First-principles data

Compound; Symmetry; Theory; Valley splitting at the valence band maximum (r2SCAN) [meV]
AgBiTe2; P3m1; r²SCAN with spin-orbit coupling; 51